Calculated properties

Q: What does r2SCAN+rVV10 give for SbH4PO4F6 in C2/c?
A: The mean electron mass is 0.94 m_e.

Q: What does r2SCAN+rVV10 give for RbNpCl5 in C2/c?
A: The mean electron mass is 34.00 m_e.

Task: estimate the r2SCAN+rVV10 result for BiIn2Te4 in P4/nnc.
Answer: mean electron mass 0.36 m_e

Task: estimate the r²SCAN result for TlIrP2S7 in C2.
Answer: mean electron mass 1.50 m_e

Q: What does r²SCAN give for BaSrBiSbO6 in No. 146?
A: The mean electron mass is 0.43 m_e.

Q: What does r²SCAN give for KNaTl2O2 in Cm?
A: The mean electron mass is 0.43 m_e.

Q: What does r²SCAN give for strontium hafnate in No. 148?
A: The mean electron mass is 0.47 m_e.

Q: What does r²SCAN give for Ca2CeF8 in No. 12?
A: The mean electron mass is 16.00 m_e.

Task: estimate the r2SCAN+U result for MgFeVO4 in No. 76.
Answer: mean electron mass 3.40 m_e

Q: What does r2SCAN+rVV10 give for SrYAgBr6 in P-31c?
A: The mean electron mass is 2.90 m_e.

Q: What does r²SCAN give for La3IO8 in No. 63?
A: The mean electron mass is 1.00 m_e.

Task: estimate the r²SCAN result for Ba2(CN2)F2 in P-3m1.
Answer: mean electron mass 0.63 m_e